Ti2IrSi2 (100) surface (P4/mbm), 12.2 Å film by DFT (r2SCAN) => surface energy 2.31 J/m2
CsNa2Bi (110) surface (Fm-3m), 11.5 Å film by DFT-PBEsol (remark: doubtful: the cells may differ in a second way, such as a distortion that only some of them made, so their differences needn't come from the stated change) => surface energy 0.16 J/m2
In3Ga2P4Sb (Cm), (010) surface, 4.1 Å film by HISS (remark: doubtful: it includes the strain energy of another functional's geometry) => surface energy 0.57 J/m2
BaCa (P4/nmm), (100) surface, 14.0 Å film by MS0 (remark: doubtful: it includes the strain energy of another functional's geometry) => surface energy 0.40 J/m2